Relaxed structures from a DFT study of interstitial Ge at the 90° Shockley partial in Si (Fd-3m)

They can include metastable forms and reference structures, such as a clean host or a free molecule. Learned potentials proposed many of the starting structures, and made any amorphous part.

The defect in the dipole's cell (GeSi576, charge +1, net moment 1 μB), relaxed in r2SCAN:
577
Lattice="18.8602 -18.9094 0.0129 21.0645 18.9094 -0.0214 0 0 15.3992" pbc="T T T"
Si 19.643 -16.15 0.019
Si 21.83 -15.345 0.019
Si 15.054 -13.023 0.01
Si 21.739 -12.987 0.011
Si 17.279 -12.218 0.013
Si 23.924 -12.155 0.008
Si 10.544 -9.884 0.015
Si 17.255 -9.852 0.009
Si 23.903 -9.812 0.003
Si 19.483 -9.061 0.007
Si 19.516 -6.7 0.007
Si 8.264 -5.886 0.009
Si 15.068 -5.908 0.003
Si 21.745 -5.906 0.003
Si 34.876 -3.692 0.025
Si 15.167 -3.54 0.002
Si 21.849 -3.55 0.004
Si 3.693 -2.755 0.02
Si 17.44 -2.766 0.002
Si 24.082 -2.751 -0.002
Si 17.728 -0.415 0.01
Si 24.312 -0.398 0.01
Si 36.763 -0.425 -0.006
Si 1.105 0.399 0.032
Si 19.965 0.392 -0.004
Si 33.984 2.649 -0.008
Si 20.244 2.742 0.005
Si 26.932 2.739 0.008
Si 7.339 2.793 0
Si 13.737 2.891 0.013
Si 22.489 3.546 0.008
Si 29.242 3.455 0.045
Si 36.199 3.52 -0.006
Si 15.946 3.598 0.003
Si 29.328 5.844 0.03
Si 16.012 5.932 0.001
Si 22.607 5.903 0.003
Si 31.588 6.615 0.004
Si 18.223 6.699 -0.001
Si 24.849 6.686 0.009
Si 18.255 9.043 -0.001
Si 24.889 9.051 0.002
Si 13.851 9.826 0.013
Si 20.459 9.843 -0.005
Si 27.124 9.834 0.009
Si 13.837 12.163 0.032
Si 20.435 12.197 -0.006
Si 27.106 12.208 -0.001
Si 16.05 12.894 0.007
Si 22.641 12.994 -0.006
Si 22.553 15.352 -0.006
Si 18.15 16.121 0.002
Si 3.366 -0.396 0.083
Si 7.634 0.429 0.072
Si 13.341 0.609 0.262
Si 11.13 0.616 1.256
Si 31.502 -0.232 1.441
Si 11.722 -3.431 1.804
Si 10.571 2.868 1.758
Si 16.322 -16.15 1.938
Si 18.524 -15.345 1.942
Si 18.421 -12.99 1.936
Si 25.026 -12.951 1.919
Si 13.898 -12.27 1.938
Si 20.629 -12.198 1.934
Si 13.89 -9.875 1.928
Si 20.597 -9.843 1.929
Si 27.194 -9.803 1.897
Si 16.131 -9.072 1.937
Si 29.413 -9.075 1.912
Si 9.43 -9.048 1.94
Si 22.806 -9.042 1.929
Si 16.165 -6.696 1.939
Si 22.835 -6.693 1.926
Si 29.413 -6.748 1.914
Si 9.438 -6.642 1.928
Si 18.412 -5.915 1.934
Si 25.053 -5.912 1.914
Si 11.689 -5.832 1.867
Si 18.515 -3.553 1.938
Si 25.144 -3.562 1.915
Si 4.845 -3.53 1.949
Si 20.764 -2.758 1.93
Si 27.372 -2.81 1.928
Si 14.058 -2.709 1.907
Si 27.552 -0.459 1.902
Si 20.988 -0.403 1.941
Si 23.231 0.405 1.923
Si 37.766 0.408 1.93
Si 16.957 2.746 1.931
Si 4.078 2.765 1.934
Si 23.577 2.75 1.937
Si 32.761 3.351 1.935
Si 19.181 3.539 1.932
Si 6.228 3.615 1.903
Si 12.705 3.728 1.917
Si 32.721 5.78 1.922
Si 19.292 5.893 1.925
Si 25.963 5.892 1.937
Si 12.73 6.036 1.922
Si 14.946 6.731 1.924
Si 21.513 6.696 1.926
Si 8.344 6.78 1.855
Si 28.259 9.042 1.937
Si 14.958 9.058 1.927
Si 21.557 9.055 1.923
Si 17.164 9.819 1.929
Si 23.779 9.851 1.924
Si 17.147 12.155 1.936
Si 23.763 12.214 1.923
Si 19.329 12.978 1.922
Si 25.985 13.014 1.923
Si 19.249 15.329 1.926
Si 21.427 16.143 1.921
Si 21.124 18.503 1.932
Si 31.591 -5.927 1.965
Si 31.579 -3.562 2.014
Si 33.8 -2.908 1.952
Si 7.067 -2.704 1.956
Si 33.703 -0.561 1.954
Si 14.522 -0.379 2.007
Si 4.49 0.42 2.004
Si 16.738 0.392 1.958
Si 30.388 2.648 1.989
Si 25.86 3.523 1.953
Si 28.226 6.648 1.961
Si 6.8 -0.337 2.108
Si 29.659 0.387 2.55
Si 11.23 -0.344 3.462
Si 9.464 3.688 3.692
Si 26.091 -9.065 3.831
Si 12.778 -9.039 3.846
Si 26.095 -6.738 3.842
Si 12.794 -6.639 3.823
Si 28.311 -6.034 3.84
Si 21.851 -3.553 3.848
Si 24.079 -2.762 3.842
Si 10.664 -2.652 3.752
Si 24.276 -0.408 3.84
Si 26.503 0.356 3.823
Si 13.676 2.779 3.823
Si 15.893 3.543 3.85
Si 36.244 3.551 3.845
Si 15.99 5.893 3.845
Si 9.447 6.014 3.758
Si 18.205 6.673 3.849
Si 11.64 6.778 3.841
Si 18.246 9.02 3.848
Si 11.64 9.1 3.842
Si 24.905 9.075 3.847
Si 13.854 9.835 3.841
Si 20.449 9.833 3.847
Si 27.144 9.875 3.849
Si 13.844 12.168 3.848
Si 20.43 12.188 3.846
Si 27.149 12.263 3.844
Si 22.632 12.988 3.846
Si 22.543 15.344 3.846
Si 19.647 -16.144 3.872
Si 21.833 -15.34 3.871
Si 15.08 -12.999 3.862
Si 21.734 -12.99 3.861
Si 17.301 -12.207 3.863
Si 23.926 -12.191 3.854
Si 10.549 -9.877 3.859
Si 17.268 -9.845 3.858
Si 23.891 -9.848 3.851
Si 19.492 -9.059 3.856
Si 19.524 -6.701 3.854
Si 15.056 -5.878 3.863
Si 21.749 -5.906 3.851
Si 8.328 -5.804 3.862
Si 28.33 -3.726 3.854
Si 34.865 -3.634 3.892
Si 15.127 -3.501 3.869
Si 8.318 -3.389 3.854
Si 3.673 -2.759 3.866
Si 17.419 -2.752 3.866
Si 3.351 -0.4 3.877
Si 17.694 -0.401 3.929
Si 36.758 -0.41 3.868
Si 1.123 0.409 3.864
Si 13.425 0.421 3.9
Si 19.952 0.394 3.891
Si 34.54 0.404 3.879
Si 20.248 2.743 3.859
Si 26.973 2.693 3.878
Si 34.03 2.727 3.858
Si 7.291 2.897 3.857
Si 22.491 3.55 3.856
Si 29.352 5.826 3.896
Si 22.613 5.912 3.85
Si 31.609 6.626 3.852
Si 24.855 6.703 3.852
Si 16.043 12.936 3.856
Si 18.155 16.134 3.853
Si 30.452 -2.832 3.991
Si 29.322 3.417 3.961
Si 7.703 0.607 4.125
Si 29.834 -0.625 4.662
Si 9.907 0.609 5.123
Si 27.636 -0.616 5.615
Si 10.44 2.854 5.624
Si 11.713 -3.44 5.738
Si 33.5 -0.445 5.745
Si 12.652 3.586 5.749
Si 8.354 6.751 5.709
Si 16.319 -16.151 5.805
Si 18.522 -15.351 5.802
Si 18.419 -12.994 5.794
Si 25.02 -12.942 5.794
Si 13.948 -12.204 5.787
Si 20.626 -12.206 5.79
Si 20.589 -9.852 5.785
Si 13.919 -9.831 5.772
Si 27.194 -9.825 5.752
Si 9.431 -9.051 5.785
Si 22.796 -9.061 5.777
Si 29.401 -9.065 5.78
Si 16.155 -9.05 5.782
Si 16.184 -6.683 5.778
Si 22.815 -6.716 5.779
Si 29.404 -6.743 5.783
Si 9.438 -6.649 5.783
Si 31.614 -6.012 5.794
Si 18.429 -5.909 5.78
Si 25.025 -5.948 5.77
Si 11.685 -5.838 5.762
Si 31.599 -3.692 5.826
Si 18.534 -3.551 5.779
Si 25.078 -3.615 5.778
Si 4.83 -3.542 5.782
Si 27.284 -2.908 5.766
Si 20.785 -2.755 5.778
Si 33.732 -2.813 5.774
Si 7.039 -2.706 5.772
Si 14.018 -2.702 5.818
Si 21.046 -0.405 5.793
Si 4.322 0.411 5.835
Si 23.279 0.406 5.78
Si 37.798 0.411 5.792
Si 16.939 2.74 5.78
Si 4.075 2.774 5.787
Si 23.582 2.755 5.777
Si 19.17 3.531 5.777
Si 25.857 3.533 5.776
Si 32.874 3.523 5.797
Si 6.232 3.632 5.801
Si 12.698 5.932 5.753
Si 19.288 5.886 5.773
Si 25.961 5.9 5.773
Si 32.791 5.891 5.778
Si 14.912 6.69 5.761
Si 21.509 6.692 5.772
Si 28.216 6.676 5.785
Si 14.94 9.029 5.759
Si 21.556 9.05 5.77
Si 28.255 9.06 5.772
Si 17.151 9.802 5.766
Si 23.776 9.846 5.77
Si 17.142 12.141 5.766
Si 23.758 12.207 5.768
Si 19.325 12.976 5.77
Si 25.976 13.007 5.765
Si 19.253 15.331 5.774
Si 21.434 16.145 5.776
Si 21.172 18.512 5.789
Si 6.531 -0.372 5.888
Si 14.253 -0.34 5.949
Si 16.57 0.399 5.851
Si 30.65 2.697 5.862
Si 31.326 0.403 6.064
Si 9.815 -0.374 7.308
Si 10.415 -2.683 7.596
Si 26.707 0.353 7.594
Si 9.46 3.678 7.585
Si 9.437 6.001 7.636
Si 19.642 -16.15 7.735
Si 21.829 -15.346 7.728
Si 15.071 -13.003 7.72
Si 21.737 -12.989 7.717
Si 17.292 -12.206 7.721
Si 23.922 -12.159 7.712
Si 10.55 -9.864 7.715
Si 17.263 -9.841 7.714
Si 23.899 -9.818 7.706
Si 12.787 -9.056 7.698
Si 19.489 -9.055 7.712
Si 26.107 -9.037 7.679
Si 12.817 -6.671 7.675
Si 19.521 -6.695 7.711
Si 26.131 -6.698 7.692
Si 8.265 -5.884 7.707
Si 15.073 -5.901 7.705
Si 21.749 -5.903 7.707
Si 28.346 -5.938 7.708
Si 34.846 -3.651 7.668
Si 28.398 -3.595 7.708
Si 8.194 -3.51 7.699
Si 15.17 -3.535 7.704
Si 21.852 -3.545 7.711
Si 3.697 -2.754 7.726
Si 17.445 -2.761 7.705
Si 24.085 -2.75 7.703
Si 17.732 -0.412 7.715
Si 24.407 -0.403 7.658
Si 36.738 -0.421 7.697
Si 19.97 0.393 7.702
Si 34.521 0.354 7.678
Si 20.244 2.742 7.702
Si 27.001 2.711 7.664
Si 34.018 2.695 7.725
Si 7.337 2.792 7.702
Si 13.734 2.891 7.711
Si 22.488 3.547 7.697
Si 29.312 3.467 7.696
Si 36.228 3.541 7.717
Si 15.942 3.599 7.698
Si 16.01 5.933 7.69
Si 22.605 5.905 7.697
Si 29.35 5.857 7.69
Si 31.606 6.646 7.697
Si 11.641 6.743 7.675
Si 18.222 6.697 7.695
Si 24.845 6.691 7.694
Si 18.256 9.038 7.691
Si 11.641 9.067 7.68
Si 24.888 9.056 7.695
Si 13.86 9.794 7.687
Si 20.459 9.844 7.695
Si 27.12 9.848 7.694
Si 13.854 12.117 7.69
Si 20.438 12.198 7.695
Si 27.105 12.218 7.691
Si 16.04 12.922 7.675
Si 22.642 12.996 7.696
Si 22.559 15.353 7.7
Si 18.134 16.126 7.686
Si 30.62 -2.885 7.78
Si 3.37 -0.395 7.806
Si 1.111 0.4 7.777
Si 7.634 0.429 7.775
Si 13.339 0.609 7.962
Si 31.188 -0.628 8.154
Si 11.129 0.615 8.956
Si 33.292 -0.648 9.405
Si 11.723 -3.428 9.505
Si 10.571 2.866 9.457
Si 18.414 -12.998 9.646
Si 25.023 -12.956 9.622
Si 13.89 -12.265 9.641
Si 20.624 -12.201 9.64
Si 13.891 -9.871 9.631
Si 20.597 -9.844 9.634
Si 27.185 -9.817 9.601
Si 16.131 -9.07 9.641
Si 29.399 -9.092 9.62
Si 9.43 -9.042 9.64
Si 22.806 -9.04 9.632
Si 29.401 -6.77 9.625
Si 16.168 -6.693 9.642
Si 22.841 -6.689 9.63
Si 9.439 -6.638 9.629
Si 31.62 -6.094 9.645
Si 18.415 -5.912 9.638
Si 25.058 -5.901 9.619
Si 11.69 -5.828 9.569
Si 18.519 -3.548 9.642
Si 25.155 -3.549 9.625
Si 33.778 -2.931 9.605
Si 20.771 -2.754 9.634
Si 27.377 -2.773 9.632
Si 14.059 -2.706 9.608
Si 21.033 -0.402 9.626
Si 27.61 -0.422 9.602
Si 23.3 0.399 9.586
Si 23.59 2.75 9.611
Si 4.079 2.762 9.64
Si 16.956 2.753 9.63
Si 32.72 3.376 9.628
Si 19.182 3.541 9.629
Si 25.869 3.522 9.592
Si 6.228 3.611 9.607
Si 12.705 3.725 9.616
Si 32.715 5.794 9.621
Si 19.291 5.895 9.624
Si 25.966 5.893 9.607
Si 12.73 6.032 9.62
Si 14.949 6.719 9.618
Si 21.514 6.696 9.623
Si 28.219 6.679 9.611
Si 8.339 6.769 9.559
Si 14.964 9.04 9.613
Si 21.557 9.054 9.622
Si 28.254 9.062 9.614
Si 17.164 9.818 9.612
Si 23.78 9.848 9.621
Si 17.143 12.153 9.602
Si 23.763 12.211 9.623
Si 19.324 12.979 9.617
Si 25.986 13.009 9.624
Si 19.237 15.331 9.611
Si 21.416 16.141 9.619
Si 16.306 -16.166 9.663
Si 18.511 -15.354 9.657
Si 31.637 -3.795 9.662
Si 4.846 -3.535 9.652
Si 7.068 -2.707 9.659
Si 14.523 -0.377 9.707
Si 4.499 0.417 9.717
Si 16.738 0.398 9.659
Si 29.818 0.383 9.662
Si 37.679 0.381 9.669
Si 30.362 2.692 9.663
Si 21.07 18.495 9.655
Si 6.807 -0.339 9.813
Si 11.231 -0.345 11.162
Si 9.465 3.682 11.393
Si 12.772 -9.042 11.547
Si 26.104 -9.04 11.533
Si 26.126 -6.701 11.543
Si 12.793 -6.641 11.525
Si 28.34 -5.958 11.546
Si 34.88 -3.686 11.528
Si 28.409 -3.619 11.547
Si 10.663 -2.653 11.454
Si 24.091 -2.744 11.544
Si 30.786 -0.579 11.493
Si 24.318 -0.39 11.533
Si 36.512 -0.447 11.542
Si 34.11 0.244 11.494
Si 26.547 0.414 11.51
Si 13.678 2.78 11.523
Si 26.933 2.754 11.549
Si 22.502 3.545 11.542
Si 22.618 5.907 11.544
Si 9.446 6.005 11.458
Si 31.59 6.625 11.547
Si 18.205 6.679 11.548
Si 24.861 6.694 11.539
Si 11.639 6.765 11.542
Si 18.242 9.027 11.543
Si 11.639 9.083 11.543
Si 24.906 9.067 11.542
Si 13.868 9.773 11.546
Si 20.448 9.832 11.547
Si 27.146 9.865 11.547
Si 13.869 12.083 11.546
Si 20.424 12.186 11.543
Si 27.15 12.255 11.545
Si 16.049 12.895 11.533
Si 22.629 12.982 11.545
Si 22.533 15.338 11.543
Si 18.139 16.13 11.536
Si 19.649 -16.148 11.575
Si 21.834 -15.338 11.573
Si 15.035 -13.052 11.564
Si 21.737 -12.986 11.563
Si 17.265 -12.237 11.566
Si 23.93 -12.181 11.556
Si 10.545 -9.878 11.562
Si 17.252 -9.868 11.56
Si 23.903 -9.833 11.552
Si 19.481 -9.07 11.558
Si 19.522 -6.707 11.556
Si 15.053 -5.879 11.563
Si 21.749 -5.903 11.553
Si 8.327 -5.807 11.564
Si 15.126 -3.501 11.569
Si 21.86 -3.547 11.552
Si 8.318 -3.392 11.556
Si 30.626 -2.907 11.568
Si 3.666 -2.767 11.566
Si 17.418 -2.749 11.565
Si 3.342 -0.407 11.576
Si 17.707 -0.399 11.621
Si 1.109 0.402 11.56
Si 13.427 0.422 11.599
Si 19.972 0.394 11.575
Si 33.915 2.63 11.55
Si 20.256 2.744 11.552
Si 7.294 2.892 11.558
Si 15.895 3.549 11.553
Si 29.227 3.535 11.562
Si 36.159 3.482 11.551
Si 15.989 5.9 11.55
Si 29.317 5.897 11.552
Si 7.713 0.604 11.826
Si 9.912 0.608 12.826
Si 10.444 2.853 13.326
Si 27.192 -9.83 13.449
Si 11.712 -3.441 13.438
Si 27.53 -0.438 13.443
Ge 29.754 0.415 13.351
Si 37.702 0.378 13.422
Si 8.353 6.747 13.407
Si 16.294 -16.174 13.487
Si 18.502 -15.363 13.495
Si 18.41 -13.004 13.49
Si 25.021 -12.943 13.492
Si 13.885 -12.272 13.484
Si 20.621 -12.205 13.487
Si 13.888 -9.877 13.469
Si 20.593 -9.847 13.483
Si 9.427 -9.057 13.488
Si 16.129 -9.079 13.48
Si 29.396 -9.074 13.475
Si 22.804 -9.044 13.475
Si 29.399 -6.754 13.474
Si 9.436 -6.654 13.485
Si 16.17 -6.704 13.476
Si 22.836 -6.692 13.476
Si 31.622 -6.092 13.475
Si 18.417 -5.92 13.477
Si 25.052 -5.9 13.466
Si 11.682 -5.84 13.462
Si 31.667 -3.793 13.467
Si 4.828 -3.55 13.48
Si 18.528 -3.559 13.476
Si 25.142 -3.551 13.47
Si 33.825 -2.981 13.477
Si 20.779 -2.758 13.475
Si 27.366 -2.785 13.46
Si 7.036 -2.71 13.471
Si 14.017 -2.702 13.517
Si 21.047 -0.406 13.486
Si 4.328 0.409 13.523
Si 16.576 0.401 13.545
Si 23.28 0.407 13.472
Si 16.944 2.742 13.48
Si 30.35 2.735 13.483
Si 4.08 2.772 13.484
Si 23.572 2.757 13.479
Si 32.716 3.366 13.481
Si 19.177 3.533 13.475
Si 25.836 3.547 13.478
Si 6.234 3.631 13.5
Si 12.655 3.583 13.451
Si 32.71 5.786 13.475
Si 12.701 5.928 13.455
Si 19.29 5.89 13.472
Si 25.954 5.909 13.477
Si 14.914 6.69 13.477
Si 21.515 6.687 13.471
Si 28.212 6.67 13.494
Si 14.94 9.029 13.487
Si 21.556 9.046 13.469
Si 28.251 9.053 13.482
Si 17.151 9.801 13.471
Si 23.78 9.836 13.47
Si 17.138 12.14 13.468
Si 23.757 12.199 13.467
Si 19.32 12.974 13.469
Si 25.977 12.996 13.468
Si 19.237 15.329 13.466
Si 21.42 16.141 13.469
Si 21.113 18.502 13.455
Si 33.401 -0.694 13.574
Si 6.535 -0.375 13.583
Si 14.256 -0.339 13.646
Si 31.294 -0.695 14.661
Si 9.816 -0.375 15.009
Si 10.413 -2.684 15.295
Si 9.462 3.679 15.284
Si 9.44 6.003 15.335
Si 12.778 -9.07 15.395
Si 26.111 -9.028 15.373
Si 12.813 -6.681 15.372
Si 26.138 -6.686 15.385
Si 28.355 -5.924 15.394
Si 28.419 -3.574 15.385
Si 8.192 -3.512 15.398
Si 30.649 -2.879 15.361
Si 34.541 0.323 15.358
Si 26.556 0.401 15.382
Si 11.644 6.744 15.374
Si 11.644 9.069 15.376
